Within r²SCAN, ZnAg$_{3}$Ca$_{4}$ (Pmm2) is found to have a specific surface energy of the easiest face in its most favourable termination of 0.65 J m-2.
Within r²SCAN, Pt$_{2}$CoTi (P4/mmm) is found to have a specific surface energy of the easiest face in its most favourable termination of 1.89 J m-2 and a work function of the most stable termination of the lowest-energy surface of 5.13 eV.
WHfSi (Pnma) was studied in r²SCAN, where its specific surface energy of the easiest face in its most favourable termination equals 2.42 J m-2.
scheelite-type barium tungstate (I4$_{1}$/a) was studied in r2SCAN+rVV10, where its specific surface energy of the easiest face in its most favourable termination equals 0.57 J m-2.